First-principles data

DFT-r2SCAN run on Nb6MnGa2 (space group P-62m) finished: modulus of rigidity (G) = 74.8 GPa, E = 195 GPa, ν = 0.30, theoretical density = 8.28 g/cm3, K = 165 GPa, AU = 0.24
DFT-r2SCAN run on La3Ga2AlO9 (space group P-3m1, No. 164) finished: modulus of rigidity (G) = 123 GPa, E = 308 GPa, ν = 0.25, theoretical density = 7.07 g/cm3, K = 204 GPa, AU = 0.06
DFT-r2SCAN run on La3Mg4Rh4 (space group Immm, No. 71) finished: modulus of rigidity (G) = 22.7 GPa, E = 61.9 GPa, ν = 0.36, theoretical density = 6.47 g/cm3, K = 74.7 GPa, AU = 0.73
DFT-r2SCAN run on Nb5Si3 (pentaniobium trisilicide) (space group I4/mcm, No. 140) finished: modulus of rigidity (G) = 113 GPa, E = 285 GPa, ν = 0.26, theoretical density = 7.13 g/cm3, K = 200 GPa, AU = 0.17; vs experiment: Young's modulus 330 GPa, density 7.2 g/cm³ (β, tetragonal, from X-rays)
r2SCAN+rVV10 run on TaRhS4 (space group Pmn21) finished: modulus of rigidity (G) = 24.4 GPa, E = 62.2 GPa, ν = 0.28, theoretical density = 5.91 g/cm3, K = 34.4 GPa, AU = 8.5
DFT-r2SCAN run on ScNiIn (space group P-62m, No. 189) finished: modulus of rigidity (G) = 40.3 GPa, E = 107 GPa, ν = 0.33, theoretical density = 6.86 g/cm3, K = 105 GPa, AU = 1.0
DFT-r2SCAN run on YbPdH3 (space group Pm-3m, No. 221) finished: modulus of rigidity (G) = 43.2 GPa, E = 114 GPa, ν = 0.32, theoretical density = 9.32 g/cm3, K = 107 GPa, AU = 0.05
r2SCAN+U run on Cr3Ti4(PO4)6 (space group P-1, No. 2) finished: modulus of rigidity (G) = 57.0 GPa, E = 148 GPa, ν = 0.30, theoretical density = 3.55 g/cm3, K = 119 GPa, AU = 1.0
r2SCAN+rVV10 run on Ca2LaMgN (space group P4/mmm) finished: modulus of rigidity (G) = 32.6 GPa, E = 79.8 GPa, ν = 0.23, theoretical density = 3.29 g/cm3, K = 46.6 GPa, AU = 0.40
r2SCAN+rVV10 run on Sr4GeTe5 (space group I4, No. 79) finished: modulus of rigidity (G) = 21.2 GPa, E = 53.1 GPa, ν = 0.25, theoretical density = 4.96 g/cm3, K = 35.9 GPa, AU = 1.7
DFT-r2SCAN run on Zr6PdZn5 (space group Immm) finished: modulus of rigidity (G) = 37.0 GPa, E = 100 GPa, ν = 0.36, theoretical density = 7.35 g/cm3, K = 117 GPa, AU = 1.6
DFT-r2SCAN run on Rh4CuAl3 (space group R-3m, No. 166) finished: modulus of rigidity (G) = 107 GPa, E = 275 GPa, ν = 0.29, theoretical density = 8.85 g/cm3, K = 214 GPa, AU = 0.21
DFT-r2SCAN run on Zr3Pt3As4 (space group I-43d, No. 220) finished: modulus of rigidity (G) = 44.6 GPa, E = 122 GPa, ν = 0.37, theoretical density = 10.4 g/cm3, K = 153 GPa, AU = 0.26
DFT-r2SCAN run on Sc4Ga3Ge (space group Pmm2, No. 25) finished: modulus of rigidity (G) = 56.5 GPa, E = 139 GPa, ν = 0.23, theoretical density = 4.87 g/cm3, K = 87.0 GPa, AU = 0.53
DFT-r2SCAN run on Fe13Si2 (space group P-1) finished: modulus of rigidity (G) = 74.6 GPa, E = 195 GPa, ν = 0.31, theoretical density = 7.51 g/cm3, K = 170 GPa, AU = 1.5
DFT-r2SCAN run on CaSn(CO3)2 (space group R-3, No. 148) finished: modulus of rigidity (G) = 24.8 GPa, E = 67.3 GPa, ν = 0.35, theoretical density = 3.52 g/cm3, K = 72.5 GPa, AU = 2.1
DFT-r2SCAN run on pyrochlore lutetium dititanate (space group Fd-3m, No. 227) finished: modulus of rigidity (G) = 112 GPa, E = 284 GPa, ν = 0.27, theoretical density = 7.41 g/cm3, K = 211 GPa, AU = 0.06; vs experiment: density 7290 kg/m³, or 7.29 g/cm³
DFT-r2SCAN run on orthorhombic perovskite EuRhO3 finished: modulus of rigidity (G) = 70.3 GPa, E = 188 GPa, ν = 0.34, theoretical density = 8.48 g/cm3, K = 194 GPa, AU = 0.71
DFT-r2SCAN run on Mn2Co4Ga2C (space group I4/mmm, No. 139) finished: modulus of rigidity (G) = 97.9 GPa, E = 252 GPa, ν = 0.29, theoretical density = 8.16 g/cm3, K = 200 GPa, AU = 0.25
DFT-r2SCAN run on LaYAlSi (space group Amm2) finished: modulus of rigidity (G) = 44.3 GPa, E = 109 GPa, ν = 0.23, theoretical density = 4.58 g/cm3, K = 66.0 GPa, AU = 0.29
r2SCAN+rVV10 run on TeS2 (space group C2) finished: modulus of rigidity (G) = 10.8 GPa, E = 27.1 GPa, ν = 0.26, theoretical density = 3.94 g/cm3, K = 13.9 GPa, AU = 6.2
DFT-r2SCAN run on MgFe2Pd9 (space group P4/mmm, No. 123) finished: modulus of rigidity (G) = 59.6 GPa, E = 160 GPa, ν = 0.34, theoretical density = 10.3 g/cm3, K = 168 GPa, AU = 1.1
DFT-r2SCAN run on La4IrSn8 (space group Pmm2) finished: modulus of rigidity (G) = 30.7 GPa, E = 78.2 GPa, ν = 0.27, theoretical density = 7.59 g/cm3, K = 55.6 GPa, AU = 0.61
r2SCAN+rVV10 run on Ag2SnSe3 (space group Fdd2, No. 43) finished: modulus of rigidity (G) = 10.3 GPa, E = 28.4 GPa, ν = 0.38, theoretical density = 6.02 g/cm3, K = 39.7 GPa, AU = 2.1; vs experiment: Ag2SnSe3 (cubic): density 7.02 g/cm³ (synthesized at 6.5 GPa and 1000 C)